- trigonal ordered PbHg₁.₅Zn₁.₅S₄ (P3m1): PET-OMAD-S (machine-learned potential) energy of formation -0.41 eV per atom
- hexagonal ScAl₃C₃ (P6₃/mmc): optB88-vdW (remark: doubtful: it includes the strain energy of another functional's geometry) energy of formation -0.54 eV per atom
- orthorhombic CdSnSeTe (Pmm2): PBE+D3(BJ) energy of formation -0.39 eV per atom
- tetragonal Sr₂HfNbO₆ (P4/mmm): GGA-PBE (remark: doubtful: it includes the strain energy of another functional's geometry) energy of formation -3.08 eV per atom
- W2Se3S (R3m): r2SCAN+D3(BJ) energy of formation -0.70 eV per atom
- LaB6 (Pm-3m): GGA-PBE energy of formation -0.56 eV per atom [expt.: formation enthalpy -400.4 kJ/mol (298 K, solution calorimetry in Pt)]
- rhombohedral ZrSn₃Te₈ (R3̄m): GGA-PBEsol energy of formation -0.26 eV per atom
- trigonal ZrSnS₂Se₂ (P3m1): PBE+D3(BJ) energy of formation -0.98 eV per atom
- cubic KBaTiNbO₆ (F4̄3m): rSCAN (remark: doubtful: it includes the strain energy of another functional's geometry) energy of formation -3.07 eV per atom
- monoclinic W₃TiSi₅ (Cm): optB88-vdW energy of formation -0.12 eV per atom
- rhombohedral AuAlNI (R3m): LDA (remark: doubtful: it relaxed to a cell whose proportions differ from the given one's by over 8%) energy of formation -0.46 eV per atom
- hexagonal HfCo₆Ge₃Si₃ (P6̄m2): LDA (remark: doubtful: it includes the strain energy of another functional's geometry) energy of formation -0.58 eV per atom
- rhombohedral GaB₄N₃As₂ (R3m): PET-MAD-S 1.6 (machine-learned potential) energy of formation -0.12 eV per atom
- W3MoO12 (Pmmm): GGA-PBE energy of formation -2.08 eV per atom
- monoclinic WNiSi₄ (C2/m): LDA energy of formation -0.25 eV per atom
- YGa3B3 (R3m): GGA-PBEsol energy of formation 0.19 eV per atom
- monoclinic BaLa₂ZrO₆ (P2₁/c): GGA-PBEsol energy of formation -3.25 eV per atom
- orthorhombic GaAl₂NSb₂ (Imm2): GGA-PBE energy of formation -0.18 eV per atom
- Sb2Te2S (R3m): RPBE+D3 energy of formation -0.17 eV per atom
- orthorhombic ZrIrCo₅Ge₆ (Cmm2): PET-OMat-S (machine-learned potential) energy of formation -0.33 eV per atom
- rhombohedral ordered MgSn₀.₅Si₀.₅O₃ (R3): MACE-MPA-0+D3(BJ) (machine-learned potential) energy of formation -2.62 eV per atom
- monoclinic RuRhAl₂ (P2/m), P2/m order: SevenNet-l3i5 (machine-learned potential) energy of formation -0.94 eV per atom
- orthorhombic Ru₃Co₂NiAl₆ (Cmmm): r²SCAN energy of formation -0.67 eV per atom
- TiMoSi2 (Pmm2): MACE-MPA-0 (machine-learned potential) (remark: doubtful: it relaxed to a cell whose proportions differ from the given one's by over 8%) energy of formation -0.35 eV per atom